DFT results

1. (2×2)-reconstructed GaAs(100) surface with singly H-capped As dimers, etch step *Ga + *AsH + HF(g) + NH3(g) → *Ga-F + *AsH-H + NH3(g) (HF splitting its H-F bond over Ga and AsH, with NH3 as the proton's relay), periodic surface cell, 1.28 nm² in area: ωB97M-V//r2SCAN+rVV10 (remark: not checked against measurements; a higher saddle may lie on the way; a lower path may exist; the saddle covers only a later part of the step; the saddle covers only part of the step) reverse barrier from the adsorbed products 0.55 eV
2. the gas-phase protolysis Zr(NH2)2F2 + NH3 → Zr(NH2)3F + HF: PBE0-D3(BJ)//ωB97X-D3(BJ) (remark: the same calculation in ωB97M-V missed its lab check on transition metals' reaction enthalpies) enthalpy change from reactants to products at 298 K 113.5 kJ mol⁻¹
3. diamond (carbon), substitutional Sb dopant, charge 0, spin 1/2, about C3v symmetry, nucleus: Sb with 7 C at 1.87 to 2.58 Å, part of the defect and with the most spin: r2SCAN on HSE06 geometries (remark: the cell is far too small for this state; the isotropic part lacks core polarization; in a test radical the isotropic part was over 25% off the all-electron value) ¹²¹Sb Fermi contact hyperfine constant 72.2 MHz, anisotropic ¹²¹Sb hyperfine constant b (A∥ = a + 2b) 45.0 MHz
4. free-standing (111)-cut slab of CaF₂-type CeO2 (Fm-3m) containing 6 cation planes, unpassivated slab, 1×2 in-plane supercell, 1 Hf in place of Ce per 102 Å², dopants in the outermost cation plane: PBEsol on r2SCAN+rVV10 geometries (remark: not checked against measurements) solution energy (taking up monoclinic HfO2 and giving off fluorite CeO2) 0.920 eV per Hf, change in vacuum-level discontinuity on dopant incorporation (surface near the dopants minus remote surface) 0.03 eV
5. nickel (Fm-3m, No. 225), under uniaxial tension along [211], all other stress components relaxed: PBEsol (remark: not checked against measurements; approximate; only a few wavevectors were tested) σ_true at first loss of stability (elastic instability) 20.6 GPa, engineering strain at which the crystal first becomes unstable in tension 9.8 %
6. ordered GeSe0.25S0.75 (P-1, No. 2), substitutional Sb on the Se site, ordered phase of the alloy, optimal growth conditions for incorporation, chemical potentials of 0 eV (Sb) and -0.48 eV (Se) relative to their elemental references: r2SCAN+rVV10 with HSE06 band edges (remark: the defect may not keep this charge in a larger cell; not checked against measurements) formation energy in the +2 charge state with the Fermi level at the valence band maximum 1.41 eV
7. pristine NiSi(010) in the Pnma setting with b as the smallest lattice parameter, surface Ni atom (bonded to 4 Si, and to O of the adsorbate; 0.2 Å above the adsorbate-free surface's top heavy atom) beside intact adsorbed Ti(OiPr)4, θ = 0.44 nm⁻²: PBEsol ΔSCF on r2SCAN+rVV10 geometries (remark: its lab check passed, but had no case like this; the thin slab distorts; the surface is metastable, as it has a lower form; partly dissociated, with a bond stretched by over 18%) ΔE_B(Ni 2p3/2) relative to the substrate line -0.70 eV
8. cubic tantalum carbide, substitutional Li on the Ta site: RPBE (remark: not checked against measurements) defect relaxation volume -1.8 Å3, biaxial strain coefficient of the formation energy, (001) plane, tensile strain positive 58 meV/%, formation energy change per unit tensile strain under [100] uniaxial stress 25 meV/%
9. α-cristobalite SiO2(101) with 4.9 single silanols per nm², reaction O-AlMe2* + glycol → O-AlMe(OCH2CH2OH)* + CH4 (co-reactant's ligand exchange; following O-H* + AlMe3 → O-AlMe2* + CH4; the grafted Al is bonded to one O and one OH of the surface), 1.63 nm² cell: r2SCAN+rVV10 saddle-point distance R(Al···O) of the bond formed in the reaction 1.87 Å, saddle-point distance R(H···O) of the bond formed in the reaction 1.57 Å, saddle-point distance R(H···C) of the bond formed in the reaction 1.39 Å, transition-state O-H bond length, shorter of the two bonds broken 1.01 Å, transition-state O-H bond length, longer of the two bonds broken 1.25 Å, saddle-point distance R(Al···C) of the bond broken in the reaction 2.07 Å
10. amorphous In2O3, In atom (neighbours O at 2.07, 2.18, 2.18, 2.29 and 2.31 Å; H at 1.91 Å; nearest metal In at 3.16 Å; 1.91 Å from the defect) at an O vacancy holding two H (charge 0; as two H on metals; the missing O was bonded to 4 In; nearest metals In at 2.1 Å, In at 2.2 Å, In at 2.4 Å, In at 2.9 Å and In at 3.9 Å): HSE06 on r2SCAN geometries (remark: such values missed their lab check, which had only other elements; a learned potential made the glass) C_Q(¹¹⁵In) -237 MHz, asymmetry η_Q of the quadrupole coupling tensor 0.88
11. beta-gallium oxide, complex of substitutional Zr on the Ga site and a Ga monovacancy, on the 4-fold O-coordinated Ga site (mean Ga–O 1.84 Å) and the 6-fold O-coordinated Ga site (mean Ga–O 2.00 Å), magnetic moment 1 μB in the -1 charge state and 0 μB in the -2 state, metastable configuration for charges -1 and -2: r2SCAN (remark: one charge is never the lowest (negative U); such barriers missed their lab check, and real ones can be far lower) height of the crossing point above the initial-state minimum in the configuration coordinate diagram, electron capture at q = -1 0.08 eV, Marcus electron-capture barrier, q = -1 0.16 eV
12. amorphous In-Ga-Zn-O (In:Ga:Zn = 2:1:2), In atom (bonded to 6 O; 3.81 Å from the defect) at interstitial H (charge -1; as a hydroxyl; nearest metals Zn at 2.6 Å, Zn at 2.7 Å, In at 2.7 Å, Ga at 3.0 Å and Zn at 3.2 Å): HSE06 on r2SCAN geometries (remark: such values missed their lab check, which had only other elements; a learned potential made the glass; it may ionize in a larger cell; metals trap two of the electrons, and in HSE06 such forms are almost never as stable as charge +1; includes a lasting rearrangement of the glass; the sign means little, as η is near 1) C_Q(¹¹⁵In) 236 MHz
13. α-alumina, complex of substitutional F on the O site and substitutional F on the O site, charge +1, spin 1/2, about C2 symmetry, nucleus: Al with 4 O at 1.80 to 1.99 Å, with the most spin, mean of 2 alike: HSE06 (remark: this charge is never the stable one; the isotropic part lacks core polarization) a_iso(²⁷Al) 610 MHz, b(²⁷Al) = (A_∥ − A_iso)/2 24.4 MHz
14. amorphous Ga-Zn-O with Ga:Zn = 2:1, Ga atom (with a share of the trapped electrons; neighbours O at 1.81, 1.96 and 1.99 Å; nearest metal Ga at 2.59 Å; 1.46 Å from the defect) at an O vacancy with one H 2.8 Å away (charge -1; as H on metal; the missing O was bonded to 2 Ga and 1 Zn; the metals nearest to the vacant site are Ga at 1.5 Å, Ga at 1.5 Å, Zn at 2.6 Å, Ga at 3.5 Å and Zn at 3.5 Å): r2SCAN (remark: a learned potential made the glass; metals trap two of the electrons) Δn_s in the atomic sphere relative to the same atom without the defect 0.08
15. Si0.5Ge0.5(100)(2×1) with two H per dimer (one on each atom), etch step (*GeH)(*Si)2SiH + Cl2(g) → (*Si)2SiHCl + *GeHCl (Cl2 breaking the Si-Ge dimer bond), Si site with initial bond lengths Si–H 1.49 Å, Si–Si 2.35 and 2.36 Å, Si–Ge 2.46 Å, cleavage of the 2.46 Å bond, 1.22 nm² surface cell: RPBE//r2SCAN+rVV10 (remark: not checked against measurements; one random arrangement of the alloy) energy of adsorption before reaction (negative = favourable) 0.09 eV, relative energy of the product at the best site found (separated reactants as zero) -2.57 eV
16. 4H-silicon carbide (P63mc, No. 186), complex of substitutional B on the Si site and substitutional Be on the Si site, 4H polytype, charge -1, C1 symmetry, atom: the defect's Be, with 3 C as neighbours: r2SCAN highest single-atom vibrational wavenumber with all other atoms frozen 657 cm^-1, middle principal Einstein frequency of the atom with the rest of the lattice held fixed 640 cm^-1, single-atom vibrational frequency in the softest direction with all other atoms frozen 463 cm^-1